First-principles data

monoclinic ordered Cd$_{0.4}$Hg$_{0.2}$Zn$_{0.4}$Te (space group No. 8) was studied in PW91, where its direction-averaged hole mass m$_h$ (harmonic mean) equals 0.122 m0.